Computed values

r2SCAN+rVV10 predicts that monoclinic Ag2NbF8 (space group C2/m) has a ρ_calc of 4.88 g/cm³.

r2SCAN+rVV10 predicts that BaSnSeS (space group P63mc) (remark: elastically unstable) has a ρ_calc of 4.61 g/cm³.

r2SCAN+U predicts that rhombohedral Sr2FeRhO6 (space group R-3) has a ρ_calc of 5.92 g/cm³.

r2SCAN+rVV10 gives Pb3O2(SO4) (space group Cmcm) a ρ_calc of 7.11 g/cm³. Measurements on Pb3O2(SO4) (β, monoclinic, P21/m) find a density of 7.59 g/cm³.

DFT-r2SCAN predicts that cubic HfNiPtAl (space group F-43m) has a ρ_calc of 12.5 g/cm³.

r2SCAN+U gives tetragonal ordered K2.75Li0.25MnO4 (space group I-42m) a ρ_calc of 2.84 g/cm³.

DFT-r2SCAN predicts that orthorhombic YRu2BC (space group Cmcm) has a ρ_calc of 7.84 g/cm³.

r2SCAN+U gives monoclinic Bi2FeTiO6 (space group Pm) a ρ_calc of 7.30 g/cm³.

r2SCAN+rVV10 predicts that SrSeS2 (space group C2/c) (remark: elastically unstable) has a ρ_calc of 3.49 g/cm³.

DFT-r2SCAN predicts that monoclinic Y15HfO24 (space group C2) has a ρ_calc of 5.32 g/cm³.

DFT-r2SCAN gives Sr2CaWO6 (space group I4/m) a ρ_calc of 5.94 g/cm³.

DFT-r2SCAN predicts that tetragonal Sc3BC3 (space group P4/mmm) has a ρ_calc of 3.50 g/cm³.

DFT-r2SCAN gives Chevrel phase CaMo6S8 a ρ_calc of 5.17 g/cm³.

r2SCAN+U gives orthorhombic Sr2AlV11O22 (space group Amm2) a ρ_calc of 4.87 g/cm³.

DFT-r2SCAN predicts that orthorhombic Gd3YO6 (space group Cmc2_1) has a ρ_calc of 7.44 g/cm³.

DFT-r2SCAN gives tetragonal ordered Ba0.5Sr0.5RhSn (space group P4mm) a ρ_calc of 6.67 g/cm³.

r2SCAN+U gives Ba2LaCo2TaO8 (space group P2/m) a ρ_calc of 7.26 g/cm³.

DFT-r2SCAN predicts that orthorhombic Ba4Bi3O11 (space group Amm2) has a ρ_calc of 6.80 g/cm³.

r2SCAN+rVV10 gives Sn3Bi2As6 (space group R3m) a ρ_calc of 7.41 g/cm³.

DFT-r2SCAN gives rhombohedral AlCr3VSe8 (space group R3m) a ρ_calc of 5.13 g/cm³.

DFT-r2SCAN predicts that tetragonal SrNiIrP2 (space group I-4m2) (remark: elastically unstable) has a ρ_calc of 7.42 g/cm³.

DFT-r2SCAN predicts that tetragonal TlAlF4 (space group I4/mcm) has a ρ_calc of 6.19 g/cm³. Experimentally, TlAlF4 (tetragonal, P4/mmm) has a density of 6.09 g/cm³.

DFT-r2SCAN predicts that CoPt7 (space group Fm-3m) has a ρ_calc of 19.8 g/cm³.

DFT-r2SCAN gives rhombohedral Na4SrSi3O9 (space group R32) a ρ_calc of 3.08 g/cm³.

r2SCAN+U+rVV10 gives tetragonal Cs4MnSbCl12 (space group P4/mmm) a ρ_calc of 3.52 g/cm³.

r2SCAN+rVV10 gives PdGeS3 (space group Cmc21) a ρ_calc of 4.26 g/cm³. Measurements on PdGeS3 (monoclinic) find a density of 4.298 g/cm³ (X-ray density).

DFT-r2SCAN gives orthorhombic Ca3Sn2O7 (space group Cmcm) a ρ_calc of 4.95 g/cm³.

DFT-r2SCAN predicts that tetragonal Ca2Au4Zn3Ga (space group P-4m2) has a ρ_calc of 9.34 g/cm³.

DFT-r2SCAN gives Sr2ScHfO6 (space group C2/m) a ρ_calc of 5.99 g/cm³.

DFT-r2SCAN predicts that Ga7Al (space group Fm-3m) (remark: elastically unstable) has a ρ_calc of 6.10 g/cm³.

r2SCAN+rVV10 gives tetragonal CuC8H16S4Br (space group I4) a ρ_calc of 2.10 g/cm³.

DFT-r2SCAN gives CuZnF4 (space group Cmmm) a ρ_calc of 5.02 g/cm³.